First-principles data

r2SCAN+D3(BJ) gives orthorhombic Rh5Ge2Si (100) (space group Pbam, No. 55) (thickness t = 13.4 Å) a surface energy of 2.14 J/m².
DFT-PBEsol gives the (110) surface of Hf3ZnO (space group Cmcm) (6.4 Å film) a surface energy of 2.10 J/m².